Simulation summary

When Ni₄Ag₅ (#139) is calculated with EAM (force field), the average volume per atom is 14.9 Å^3/atom.
We ran DFT (LDA) on Y₂Cu₂Se (#187) (using the Y₂Cu₂Te cell parameters) and found that its computed E_g is 0.00 eV.
We ran DFT-PBEsol on Sc2Zr3Co2 (C2/m) and found that its lowest zone-centre optic mode frequency (negative when imaginary) is 92.15 1/cm.
We ran HISS+SOC on NbRh₃ (#194) and found that its computed E_g is 0.00 eV.
When InAl₄Sb₄As (#82) is calculated with PET-OMAD-S+D3(BJ) (machine-learned potential), the formation energy from the elements is -0.08 eV/atom.
We ran HSE06@PBE on Rb₃SiH₇ (#127) (using the K₃SiH₇ cell parameters) and found that its computed E_g is 3.86 eV.
We ran PBEsol+DMFT on TiWGe (#129) and found that its computed E_g is 0.00 eV.
We ran SevenNet-l3i5 (machine-learned potential) on SrCaAgN (Cmcm) and found that its average volume per atom is 23.2 Å^3/atom.
When Cd₂ScPd₃ (#123) is calculated with DFT-HSE06, the density of states within about 0.2 eV of the Fermi energy is 0.283 states/eV per atom.
When Al₂Se₃S₂ (#8) is calculated with PET-OMAD-S (machine-learned potential), the lowest zone-centre optic mode frequency (negative when imaginary) is 112.8 1/cm.
When Fe₂TlS₂ (#139) is calculated with PBEsol+DMFT, the computed E_g is 0.00 eV.
When Sb2Ga3As5 (Imm2) is calculated with PET-OMat-S+D3(BJ) (machine-learned potential) (remark: without LO-TO splitting), the highest optical phonon frequency at Γ is 270 1/cm.